Relaxed structures from a DFT study of interstitial H near the interface of HfO2/SiO2 on Si(001)

They can include metastable forms and reference structures, such as a clean host or a free molecule. Learned potentials proposed many of the starting structures, and made any amorphous part.

A periodic cell (H5Hf33O130Si122, charge -1), relaxed in r2SCAN:
290
Lattice="10.8885 0 0 0 10.8885 0 1.0762 -0.3654 37.9438" pbc="T T T"
O 2.855 2.748 0.164
O 8.313 8.12 0.221
Si 4 3.91 0.264
Si 1.984 7.039 0.348
Si 9.465 9.266 0.261
Si 1.612 1.721 0.399
Si 4.098 9.37 0.396
Si 7.504 1.808 0.528
Si 7.209 6.958 0.484
Si 9.191 3.578 0.589
Si 0.242 8.148 1.537
Si 2.84 0.047 1.601
Si 5.668 2.809 1.607
Si 8.474 0.029 1.69
Si 3.004 5.478 1.727
Si 5.63 8.182 1.724
Si 0.106 2.75 1.833
Si 8.318 5.379 1.793
Si 4.282 1.391 2.947
Si 9.787 6.795 2.992
Si 1.533 9.533 2.987
Si 7.028 9.574 3.023
Si 6.922 4.102 3.141
Si 1.549 4.153 3.062
Si 4.334 6.81 3.122
Si 9.776 1.295 3.177
Si 5.63 0.033 4.364
Si 2.929 2.738 4.358
Si 8.345 2.707 4.427
Si 0.21 5.487 4.436
Si 2.911 8.195 4.383
Si 8.399 8.17 4.354
Si 5.642 5.467 4.519
Si 0.252 10.837 4.478
Si 1.604 1.373 5.774
Si 6.981 1.362 5.771
Si 4.249 4.08 5.79
Si 9.726 4.091 5.769
Si 1.567 6.844 5.776
Si 7.054 6.838 5.791
Si 9.732 9.498 5.784
Si 4.285 9.552 5.753
Si 8.361 -0.003 7.106
Si 0.212 2.728 7.122
Si 5.635 2.729 7.129
Si 2.91 5.471 7.128
Si 5.66 8.194 7.127
Si 2.948 0.021 7.151
Si 8.387 5.452 7.156
Si 0.202 8.159 7.155
Si 4.312 1.381 8.518
Si 9.716 1.361 8.47
Si 1.56 4.115 8.486
Si 6.995 4.083 8.492
Si 4.293 6.811 8.486
Si 9.741 6.808 8.532
Si 1.568 9.529 8.493
Si 7.026 9.547 8.499
Si 11.055 -0.021 9.827
Si 8.345 2.707 9.848
Si 2.953 2.785 9.835
Si 5.691 0.025 9.865
Si 5.646 5.447 9.859
Si 11.095 5.442 9.882
Si 2.948 8.18 9.853
Si 8.365 8.176 9.877
Si 1.561 1.38 11.074
Si 9.681 4.083 11.196
Si 1.583 6.82 11.217
Si 6.987 6.814 11.226
Si 4.351 9.536 11.198
Si 7.024 1.359 11.286
Si 4.315 4.106 11.274
Si 9.704 9.536 11.267
Si 2.965 0.086 12.406
Si 11.06 2.655 12.436
Si 2.963 5.515 12.609
Si 8.337 5.458 12.581
Si 5.678 8.181 12.636
Si 11.108 8.173 12.581
Si 8.327 -0.039 12.698
Si 5.676 2.729 12.661
Si 1.527 4.041 13.717
Si 1.667 9.606 13.751
Si 4.277 1.313 13.938
Si 9.784 1.323 13.931
Si 9.732 6.814 13.937
Si 7.01 4.118 14.04
Si 4.252 6.918 14.056
Si 7.001 9.481 14.16
Si 2.621 2.519 15.078
Si 10.937 5.182 15.082
Si 0.555 0.181 15.172
Si 8.726 2.962 15.2
Si 3.277 8.774 15.231
Si 5.093 10.401 15.248
Si 5.846 5.762 15.326
Si 8.242 7.845 15.469
O 1.564 1.389 15.612
O 9.842 4.082 15.679
O 7.058 6.765 15.768
H 0.841 5.811 16.161
O 3.045 3.336 16.413
O 8.182 2.178 16.523
H 5.369 -0.054 16.647
O 11.195 10.244 16.569
O 5.106 5.412 16.732
O 2.488 8.656 16.694
O 8.914 8.102 16.949
Si 1.282 9.365 17.55
O 6.466 3.543 17.87
Si 7.853 2.715 18.021
Si 2.581 3.385 17.968
O 10.022 5.917 17.985
O 1.058 3.985 18.079
Si 5.313 4.646 18.137
Si 9.783 7.507 18.202
O 11.226 8.241 18.223
O 9.216 3.479 18.5
O 2.669 1.899 18.568
O 3.822 4.212 18.641
Si 10.492 4.503 18.66
O 1.96 10.269 18.7
O 7.437 1.502 18.974
O 5.96 5.562 19.298
Si 2.064 0.769 19.544
O 9.002 7.761 19.622
O 11.448 1.289 19.891
O 6.664 10.075 19.998
O 10.721 4.763 20.222
Si 7.524 0.553 20.273
O 9.124 0.284 20.451
Si 6.398 5.197 20.824
O 2.932 0.59 20.882
Si 10.39 1.054 21.071
O 7.839 4.528 21.078
Si 9.202 8.017 21.221
Hf 5.99 8.812 21.345
O 5.281 4.172 21.44
O 6.408 6.683 21.492
O 10.383 8.974 21.563
O 7.058 1.228 21.651
O 3.245 5.76 21.656
O 4.131 8.23 21.827
O 10.043 2.443 21.906
Hf 9.725 4.487 21.852
O 9.325 6.603 22.063
O 7.872 8.601 22.059
O 2.851 3.139 22.164
Si 3.879 4.369 22.194
O 1.541 7.693 22.152
O 11.05 0.3 22.343
Si 3.01 7.191 22.36
O 5.361 10.304 22.582
Hf 3.155 1.046 22.81
Hf 0.691 9.237 23.129
O 11.307 4.824 23.159
Hf 7.6 6.685 23.342
O 2.578 9.955 23.281
Hf 6.566 0.863 23.548
O 4.902 1.986 23.589
O 1.598 1.822 23.76
O 3.827 4.615 23.847
O 6.476 5.058 23.771
O 8.868 4.891 23.936
Hf 10.438 1.552 23.983
O 8.407 1.989 23.986
O 3.36 7.221 24.035
O 5.881 7.661 23.996
Hf 4.422 9.221 24.142
Hf 1.845 3.834 24.21
O 11.485 7.827 24.664
O 10.629 10.596 24.711
Hf 10.441 6.045 24.757
O 8.757 7.472 24.795
O 6.217 10.159 24.89
O 3.71 0.354 25.033
Hf 7.487 3.625 24.961
Hf 5.039 5.946 24.958
O 11.005 3.091 25.273
O 6.578 1.685 25.537
O 1.396 5.487 25.489
Hf 4.544 2.216 25.749
O 5.591 4.034 25.842
O 2.716 3.031 25.956
Hf 2.181 7.306 26.045
O 3.721 8.78 26.034
O 6.71 6.3 26.28
O 3.799 6.008 26.521
O 8.593 9.759 26.533
O 9.805 6.004 26.618
Hf 6.796 -0.252 26.764
O 7.984 3.786 26.841
Hf 8.314 7.588 26.806
Hf 10.515 10.423 26.773
O 1.444 0.781 26.857
O 1.272 9.106 26.861
Hf 3.003 10.474 26.922
O 9.899 1.457 26.972
Hf 0.93 2.725 27.21
O 4.697 0.853 27.318
O 6.471 8.811 27.552
Hf 6.504 4.943 27.839
O 2.017 6.908 28.104
O 9.964 7.913 28.061
O 7.228 1.159 28.156
O 10.344 3.917 28.168
Hf 8.834 2.502 28.303
O 4.903 3.646 28.293
O 2.156 3.841 28.428
Hf 3.402 5.421 28.534
O 8.021 6.173 28.536
Hf 9.957 5.84 28.795
O 5.242 6.396 28.844
O 10.566 10.324 28.806
O 2.786 9.723 28.851
Hf 0.83 8.509 28.977
Hf 5.568 1.915 29.18
O 11.719 1.905 29.338
O 7.275 3.532 29.335
Hf 5.722 8.339 29.376
O 5.407 10.506 29.609
O 3.656 1.529 29.771
O 11.136 6.891 30.109
O 9.173 1.859 30.191
Hf 2.282 2.931 30.312
O 7.355 8.283 30.308
Hf 10.775 0.482 30.532
O 3.332 4.892 30.455
Hf 3.657 10.435 30.508
O 9.628 4.622 30.754
O 11.738 9.392 30.805
O 4.431 8.552 30.971
O 5.857 2.444 31.176
Hf 7.947 3.321 31.31
O 1.668 0.97 31.571
O 1.239 4.092 31.725
Si 7.759 8.598 31.845
Si 10.642 4.668 32.049
O 7.141 5.012 32.027
O 9.282 8.236 31.998
O 3.501 2.974 32.155
O 2.396 6.917 32.236
Hf 11.202 7.887 32.164
O 7.417 10.146 32.18
O 9.868 0.193 32.303
O 4.037 0.674 32.377
O 7.925 1.9 32.642
Si 4.957 2.2 32.584
Hf 3.189 4.931 32.577
O 2.67 9.656 32.659
O 10.733 6.055 32.797
O 6.759 7.682 32.771
Si 2.479 0.364 32.861
Si 8.379 0.379 32.888
O 4.886 6.111 32.942
Hf 3.808 7.991 32.93
O 9.963 3.576 33.093
Si 6.551 6.073 33.059
H 5.8 1.359 33.423
O 5.179 3.55 33.791
O 11.213 8.744 33.969
O 1.945 0.798 34.285
O 2.466 5.152 34.404
O 8.133 0.154 34.498
O 7.258 5.821 34.502
Si 10.099 3.463 34.73
O 3.328 7.604 34.828
O 11.605 2.916 35.15
O 8.947 2.495 35.286
Si 5.097 2.993 35.332
O 9.691 4.908 35.333
O 9.249 7.487 35.27
Si 2.004 1.935 35.443
O 3.532 2.484 35.369
Si 2.389 6.406 35.423
Si 10.756 8.125 35.364
Si 7.835 1.351 35.54
Si 8.539 6.048 35.477
O 6.293 1.891 35.565
O 11.775 6.924 35.739
O 5.31 3.981 36.63
O 10.827 9.203 36.62
O 1.9 1.204 36.898
O 2.826 5.864 36.905
O 8.137 0.797 37.031
O 7.886 5.975 36.975
H 5.824 9.578 37.132
H 10.781 3.665 37.229
O 4.086 7.873 37.868

A periodic cell (H5Hf33O130Si122, charge -1), relaxed in r2SCAN:
290
Lattice="10.8885 0 0 0 10.8885 0 1.0762 -0.3654 37.9438" pbc="T T T"
O 2.853 2.725 0.18
O 8.318 8.12 0.214
Si 4.03 3.854 0.311
Si 2.007 7.043 0.34
Si 9.463 9.275 0.251
Si 1.586 1.725 0.408
Si 4.108 9.388 0.408
Si 7.509 1.803 0.545
Si 7.21 6.963 0.479
Si 9.184 3.581 0.589
Si 0.247 8.143 1.52
Si 2.827 0.048 1.607
Si 8.481 0.025 1.701
Si 5.68 2.777 1.656
Si 3.018 5.469 1.717
Si 5.636 8.187 1.728
Si 0.096 2.761 1.845
Si 8.312 5.381 1.792
Si 4.273 1.372 2.971
Si 9.79 6.794 2.986
Si 1.53 9.523 2.987
Si 7.034 9.571 3.032
Si 1.555 4.156 3.063
Si 4.34 6.805 3.12
Si 9.779 1.294 3.187
Si 6.931 4.101 3.157
Si 5.63 0.02 4.378
Si 2.928 2.737 4.367
Si 8.35 2.704 4.44
Si 0.212 5.488 4.435
Si 2.912 8.188 4.381
Si 8.405 8.165 4.356
Si 5.643 5.466 4.526
Si 0.256 10.832 4.481
Si 1.605 1.368 5.779
Si 6.98 1.358 5.778
Si 4.25 4.079 5.796
Si 9.733 4.09 5.773
Si 1.569 6.842 5.778
Si 7.058 6.835 5.796
Si 4.285 9.54 5.761
Si 9.735 9.495 5.788
Si 8.362 -0.008 7.111
Si 0.214 2.724 7.128
Si 5.635 2.727 7.134
Si 2.91 5.468 7.132
Si 5.662 8.187 7.134
Si 2.95 0.016 7.155
Si 8.39 5.448 7.159
Si 0.205 8.156 7.159
Si 4.313 1.376 8.522
Si 9.716 1.357 8.474
Si 1.562 4.111 8.491
Si 6.997 4.08 8.496
Si 4.295 6.805 8.491
Si 9.743 6.804 8.535
Si 1.569 9.525 8.497
Si 7.027 9.542 8.503
Si 11.056 -0.025 9.831
Si 2.955 2.781 9.838
Si 5.693 0.021 9.869
Si 8.346 2.703 9.851
Si 5.647 5.442 9.864
Si 11.097 5.438 9.885
Si 2.95 8.176 9.856
Si 8.367 8.172 9.879
Si 1.562 1.376 11.077
Si 9.682 4.079 11.199
Si 1.585 6.816 11.22
Si 6.989 6.81 11.228
Si 4.353 9.532 11.2
Si 7.026 1.355 11.289
Si 4.316 4.101 11.277
Si 9.706 9.532 11.27
Si 2.966 0.082 12.408
Si 11.06 2.651 12.438
Si 2.964 5.511 12.611
Si 8.338 5.454 12.583
Si 5.679 8.177 12.636
Si 11.109 8.168 12.583
Si 8.328 -0.043 12.7
Si 5.677 2.724 12.664
Si 1.528 4.037 13.718
Si 1.669 9.601 13.752
Si 4.278 1.308 13.941
Si 9.785 1.318 13.933
Si 9.733 6.809 13.939
Si 7.012 4.114 14.041
Si 4.253 6.914 14.055
Si 7.001 9.477 14.162
Si 2.621 2.514 15.078
Si 10.938 5.178 15.084
Si 0.556 0.175 15.173
Si 8.727 2.957 15.201
Si 3.278 8.769 15.231
Si 5.094 10.396 15.25
Si 5.846 5.759 15.325
Si 8.242 7.841 15.47
O 1.565 1.384 15.611
O 9.843 4.076 15.678
O 7.058 6.761 15.767
H 0.843 5.806 16.162
O 3.045 3.332 16.413
O 8.18 2.172 16.522
H 5.371 -0.059 16.649
O 11.197 10.238 16.569
O 5.1 5.408 16.727
O 2.489 8.649 16.692
O 8.915 8.1 16.948
Si 1.284 9.358 17.551
O 6.465 3.542 17.862
Si 7.849 2.712 18.019
Si 2.578 3.382 17.968
O 10.018 5.912 17.979
O 1.055 3.982 18.073
Si 5.31 4.643 18.132
Si 9.783 7.503 18.201
O 11.228 8.233 18.222
O 9.214 3.474 18.495
O 2.663 1.895 18.566
O 3.82 4.207 18.638
Si 10.489 4.5 18.657
O 1.965 10.263 18.699
O 7.427 1.501 18.972
O 5.958 5.563 19.288
Si 2.064 0.763 19.543
O 9.001 7.757 19.619
O 11.447 1.273 19.895
O 6.655 10.072 19.994
O 10.72 4.76 20.217
Si 7.519 0.547 20.267
O 9.119 0.274 20.436
Si 6.399 5.196 20.814
O 2.935 0.589 20.88
Si 10.381 1.043 21.068
O 7.838 4.524 21.066
Si 9.2 8.011 21.22
Hf 5.987 8.812 21.348
O 5.283 4.171 21.43
O 6.407 6.679 21.488
O 7.062 1.223 21.648
O 10.384 8.962 21.562
O 3.245 5.761 21.652
Hf 9.722 4.478 21.846
O 4.126 8.23 21.8
O 10.036 2.436 21.894
O 9.319 6.593 22.055
O 7.872 8.597 22.055
O 2.86 3.144 22.162
Si 3.887 4.375 22.191
O 1.54 7.694 22.154
O 11.023 0.286 22.348
Si 3.012 7.196 22.353
O 5.348 10.309 22.58
Hf 3.165 1.043 22.805
O 11.304 4.822 23.144
Hf 0.69 9.236 23.131
Hf 7.597 6.671 23.336
O 2.579 9.956 23.284
Hf 6.568 0.863 23.545
O 4.9 1.983 23.592
O 1.596 1.816 23.732
O 3.837 4.622 23.842
O 6.473 5.042 23.78
O 8.868 4.885 23.93
Hf 10.441 1.543 23.982
O 8.416 1.985 23.991
O 3.363 7.234 24.026
O 5.879 7.661 23.98
Hf 4.424 9.223 24.146
Hf 1.853 3.831 24.183
Hf 10.441 6.042 24.745
O 11.48 7.832 24.666
O 10.642 10.602 24.738
O 8.76 7.475 24.772
O 6.226 10.157 24.881
O 3.722 0.343 25.045
Hf 7.497 3.621 24.976
Hf 5.046 5.951 24.96
O 11.013 3.085 25.259
O 6.578 1.688 25.522
O 1.396 5.487 25.468
Hf 4.555 2.207 25.765
O 2.727 3.021 25.908
O 5.597 4.031 25.887
Hf 2.167 7.312 26.037
O 3.723 8.777 26.04
O 6.709 6.3 26.257
O 3.779 6.027 26.501
O 8.605 9.787 26.518
O 9.809 6.014 26.609
Hf 6.8 -0.243 26.761
O 1.467 0.776 26.82
O 8.03 3.793 26.839
Hf 8.304 7.603 26.779
Hf 10.522 10.427 26.801
O 1.28 9.115 26.877
Hf 3.021 10.477 26.918
O 9.955 1.47 27.03
Hf 0.955 2.718 27.178
O 4.705 0.852 27.343
O 6.519 8.797 27.544
Hf 6.501 4.913 27.838
O 9.976 7.959 28.029
O 7.294 1.183 28.075
O 1.979 6.909 28.092
O 10.405 3.931 28.186
O 2.243 3.797 28.348
Hf 8.875 2.521 28.35
O 4.906 3.688 28.392
Hf 3.42 5.446 28.506
O 8.005 6.221 28.496
Hf 9.925 5.855 28.767
O 5.249 6.387 28.821
O 2.743 9.743 28.875
O 10.619 10.348 28.875
Hf 0.83 8.514 28.983
O 0.997 1.832 29.312
Hf 5.691 1.879 29.285
O 7.292 3.555 29.304
Hf 5.801 8.307 29.376
O 5.424 10.433 29.604
O 3.789 1.496 29.949
O 11.063 6.934 30.118
O 9.38 1.963 30.239
Hf 2.384 2.942 30.217
H 7.114 1.454 30.424
O 3.018 5.069 30.416
O 7.409 8.217 30.375
Hf 3.645 10.356 30.501
Hf 10.896 0.52 30.578
O 9.443 4.707 30.694
O 4.408 8.439 30.86
O 0.881 9.37 30.894
O 5.638 2.887 31.269
Hf 7.782 3.146 31.311
O 0.97 3.759 31.498
O 1.949 0.87 31.612
Si 10.48 4.512 31.898
Si 7.694 8.424 31.949
O 7.136 4.927 32.104
Hf 11.137 7.884 32.135
O 9.814 0.139 32.247
O 2.358 7.232 32.244
O 9.157 7.885 32.239
O 3.271 3.343 32.258
O 7.409 9.964 32.331
Hf 2.38 5.199 32.419
Si 4.723 2.732 32.58
O 11.156 5.813 32.601
O 7.71 1.732 32.698
O 3.284 9.87 32.672
O 6.496 7.59 32.752
Si 8.348 0.273 32.916
O 4.296 1.182 32.913
O 4.736 5.947 32.936
Hf 4.061 7.924 32.917
Si 2.796 0.504 32.98
O 9.787 3.561 33.048
Si 6.388 5.925 33.08
O 5.376 3.417 33.91
O 11.199 8.731 33.938
O 1.969 0.774 34.315
O 2.391 5.235 34.394
O 8.248 0.076 34.55
O 7.175 5.862 34.523
Si 9.99 3.44 34.692
O 3.412 7.64 34.797
O 11.51 2.873 35.075
O 8.807 2.521 35.272
O 9.647 4.917 35.256
O 9.262 7.471 35.262
Si 1.955 1.95 35.438
O 3.477 2.553 35.396
Si 5.097 2.836 35.408
Si 2.439 6.479 35.414
Si 10.754 8.152 35.362
Si 7.806 1.268 35.542
O 6.197 1.62 35.531
Si 8.49 6.057 35.455
O 11.833 7.018 35.769
O 10.786 9.243 36.608
O 5.429 3.825 36.669
O 1.851 1.255 36.912
O 2.884 5.892 36.878
O 7.889 5.974 36.972
O 8.137 0.795 37.053
H 5.836 9.602 37.148
H 10.757 3.653 37.214
O 4.101 7.89 37.881

A periodic cell (H5Hf33O130Si122, charge -1), relaxed in r2SCAN:
290
Lattice="10.8885 0 0 0 10.8885 0 1.0762 -0.3654 37.9438" pbc="T T T"
O 2.839 2.758 0.16
O 8.305 8.141 0.213
Si 4.016 3.887 0.285
Si 2.006 7.083 0.343
Si 9.451 9.295 0.258
Si 1.577 1.756 0.408
Si 4.106 9.429 0.412
Si 7.187 6.994 0.483
Si 7.493 1.82 0.559
Si 9.169 3.601 0.592
Si 0.238 8.169 1.522
Si 2.819 0.082 1.607
Si 5.663 2.811 1.646
Si 8.474 0.047 1.708
Si 3.013 5.497 1.708
Si 5.625 8.221 1.735
Si 0.087 2.789 1.844
Si 8.298 5.408 1.785
Si 4.263 1.406 2.969
Si 9.778 6.818 2.981
Si 1.523 9.552 2.983
Si 7.026 9.598 3.038
Si 1.548 4.186 3.056
Si 4.331 6.831 3.117
Si 9.773 1.32 3.187
Si 6.918 4.128 3.15
Si 5.619 0.051 4.374
Si 8.338 2.73 4.432
Si 2.917 2.766 4.364
Si 0.203 5.513 4.429
Si 2.902 8.214 4.375
Si 8.397 8.189 4.355
Si 0.249 -0.031 4.478
Si 5.635 5.492 4.522
Si 1.597 1.394 5.775
Si 6.971 1.385 5.773
Si 4.241 4.105 5.79
Si 9.723 4.114 5.765
Si 1.559 6.868 5.77
Si 7.049 6.859 5.792
Si 9.728 9.52 5.783
Si 4.275 9.565 5.753
Si 2.94 0.039 7.148
Si 8.354 0.018 7.102
Si 0.204 2.748 7.12
Si 5.624 2.751 7.127
Si 2.901 5.495 7.123
Si 5.652 8.211 7.126
Si 8.381 5.47 7.152
Si 11.085 8.18 7.152
Si 4.305 1.396 8.513
Si 9.706 1.381 8.468
Si 1.553 4.135 8.477
Si 6.986 4.103 8.487
Si 4.286 6.829 8.485
Si 9.735 6.827 8.525
Si 1.56 9.548 8.49
Si 7.021 9.565 8.491
Si 11.045 -0.004 9.821
Si 8.332 2.727 9.842
Si 2.945 2.804 9.822
Si 2.941 8.2 9.85
Si 5.687 0.04 9.856
Si 5.639 5.464 9.856
Si 11.089 5.461 9.871
Si 8.357 8.193 9.867
Si 1.552 1.401 11.058
Si 9.668 4.108 11.182
Si 1.574 6.836 11.208
Si 6.984 6.831 11.22
Si 4.353 9.549 11.191
Si 7.014 1.373 11.279
Si 4.306 4.118 11.264
Si 9.693 9.551 11.259
Si 2.969 0.112 12.379
Si 11.038 2.672 12.411
Si 2.952 5.525 12.594
Si 8.336 5.482 12.579
Si 5.676 8.19 12.634
Si 11.095 8.186 12.571
Si 8.313 -0.028 12.69
Si 5.666 2.743 12.653
Si 1.501 4.056 13.686
Si 1.673 9.624 13.704
Si 4.265 1.33 13.931
Si 9.771 1.339 13.909
Si 7.012 4.126 14.022
Si 9.725 6.838 13.95
Si 4.254 6.908 14.043
Si 6.993 9.495 14.165
Si 2.595 2.54 15.045
Si 0.551 0.191 15.12
Si 10.925 5.19 15.077
Si 8.714 2.966 15.196
Si 3.269 8.767 15.179
Si 5.074 10.409 15.236
Si 5.851 5.753 15.322
Si 8.231 7.864 15.493
O 1.551 1.399 15.591
O 9.83 4.088 15.667
O 7.046 6.777 15.753
H 0.83 5.809 16.16
O 3.002 3.42 16.346
O 8.157 2.18 16.511
O 11.159 10.207 16.481
H 5.336 -0.054 16.64
O 2.45 8.604 16.615
O 5.154 5.358 16.732
O 8.868 8.106 16.992
Si 1.253 9.334 17.46
Si 2.555 3.427 17.908
O 6.434 3.45 17.941
Si 7.859 2.674 18.034
O 9.988 5.923 18.004
O 1.041 4.026 18.058
Si 5.319 4.604 18.15
Si 9.769 7.513 18.229
O 11.218 8.231 18.181
O 2.623 1.906 18.41
O 9.209 3.477 18.469
O 3.805 4.204 18.615
O 1.945 10.271 18.564
Si 10.471 4.506 18.661
O 7.555 1.432 18.987
O 5.966 5.529 19.303
Si 2.043 0.771 19.384
O 9.072 7.789 19.684
O 11.436 1.277 19.798
O 6.727 10.029 20.004
O 10.697 4.72 20.227
Si 7.579 0.498 20.306
O 9.176 0.213 20.552
O 2.971 0.584 20.676
Si 6.388 5.128 20.831
Si 10.476 1.009 21.058
O 7.821 4.434 21.058
Si 9.212 7.975 21.304
Hf 5.996 8.733 21.307
O 5.245 4.108 21.403
O 6.406 6.588 21.542
O 4.121 8.157 21.494
O 7.061 1.193 21.657
O 3.208 5.738 21.655
O 10.321 8.969 21.779
O 10.093 2.375 21.912
Hf 9.691 4.426 21.852
O 2.783 3.144 22.064
Si 3.843 4.344 22.146
O 9.334 6.525 22.07
O 1.588 7.747 22.137
O 7.855 8.494 22.098
O 11.32 0.307 22.262
Si 3.067 7.224 22.279
Hf 3.006 1.047 22.589
O 5.513 10.09 22.666
O 11.281 4.79 23.128
Hf 0.783 9.244 23.18
O 2.724 9.994 23.307
Hf 7.578 6.623 23.38
Hf 6.567 0.792 23.549
O 4.73 1.699 23.477
O 1.638 1.829 23.795
O 3.843 4.53 23.813
O 6.441 4.959 23.772
O 8.856 4.855 23.939
O 3.443 7.265 23.942
Hf 10.465 1.551 23.975
O 8.444 1.951 24.007
O 5.916 7.602 24.099
Hf 1.845 3.843 24.18
Hf 4.466 9.259 24.318
Hf 10.466 6.031 24.692
O 8.838 7.453 24.743
O 11.523 7.859 24.707
O 10.704 10.611 24.72
Hf 7.474 3.593 25
Hf 5.034 5.887 24.96
O 6.285 10.14 25.03
O 10.987 3.063 25.259
O 3.845 0.166 25.362
O 6.474 1.777 25.366
O 1.423 5.497 25.409
Hf 4.458 2.176 25.67
O 2.666 3.064 25.91
O 5.545 4.01 25.958
Hf 2.159 7.308 26.096
O 3.733 8.659 26.143
O 6.826 6.149 26.203
O 3.76 5.994 26.502
O 9.883 5.913 26.577
O 8.663 9.766 26.589
Hf 8.439 7.53 26.744
Hf 10.598 10.412 26.805
O 7.98 3.653 26.901
O 1.563 0.746 26.991
O 9.975 1.429 27.017
O 1.355 9.114 26.988
Hf 6.755 10.404 26.956
Hf 0.957 2.648 27.16
Hf 3.188 10.386 27.196
O 4.59 1.319 27.448
O 6.796 8.471 27.523
Hf 6.548 4.899 27.828
O 10.041 7.859 28.021
O 1.935 6.864 28.12
O 7.209 1.059 28.205
O 10.365 3.844 28.23
O 4.971 9.902 28.332
Hf 8.867 2.415 28.36
O 2.207 3.748 28.358
O 4.896 3.831 28.528
Hf 3.386 5.393 28.489
O 8.078 6.092 28.527
Hf 10.003 5.791 28.752
O 5.224 6.351 28.81
O 10.545 10.313 28.88
Hf 11.689 8.509 29.062
Hf 5.574 2.017 29.166
Hf 5.751 8.199 29.237
O 2.53 9.824 29.179
O 0.855 1.857 29.415
O 7.288 3.442 29.369
O 3.718 1.57 29.891
Hf 2.291 2.946 30.238
O 11.057 6.883 30.171
O 9.195 1.848 30.284
O 7.354 8.327 30.316
H 5.577 0.235 30.367
O 2.895 5.093 30.393
Hf 10.837 0.464 30.606
Hf 3.738 10.491 30.568
O 9.509 4.646 30.763
O 4.572 8.642 30.867
O 11.523 9.352 30.975
O 5.787 2.7 31.252
Hf 7.873 3.261 31.373
O 1.939 0.86 31.603
O 1.011 3.705 31.683
Si 7.649 8.462 31.886
Si 10.53 4.5 31.992
O 7.107 4.987 32.086
O 3.407 3.382 32.153
O 2.384 7.243 32.189
O 9.074 7.834 32.225
Hf 11.049 7.837 32.167
O 7.447 10 32.316
O 9.852 0.221 32.362
Hf 2.46 5.21 32.437
Si 4.79 2.664 32.528
O 7.705 1.755 32.653
O 11.188 5.8 32.686
O 6.449 7.638 32.722
O 3.215 9.869 32.664
Si 8.355 0.311 32.937
O 4.256 1.147 32.869
O 4.716 5.963 32.914
Hf 4.051 7.97 32.88
Si 2.737 0.499 32.987
O 9.721 3.583 33.097
Si 6.366 5.987 33.072
O 5.4 3.361 33.876
O 11.162 8.741 33.944
O 1.927 0.794 34.322
O 2.432 5.251 34.413
O 7.157 5.905 34.508
O 8.186 0.103 34.563
Si 9.943 3.45 34.743
O 3.422 7.674 34.771
O 11.47 2.891 35.094
O 8.751 2.535 35.309
O 9.602 4.928 35.299
O 9.256 7.483 35.282
Si 1.926 1.973 35.442
O 3.448 2.577 35.363
Si 5.071 2.843 35.39
Si 2.458 6.513 35.409
Si 10.748 8.165 35.374
Si 8.458 6.087 35.469
Si 7.757 1.273 35.577
O 6.148 1.614 35.57
O 11.845 7.039 35.761
O 5.401 3.854 36.635
O 10.784 9.258 36.616
O 1.839 1.279 36.913
O 2.901 5.938 36.877
O 7.835 6.02 36.977
O 8.108 0.791 37.078
H 10.744 3.668 37.217
H 5.838 9.637 37.152
O 4.094 7.935 37.886
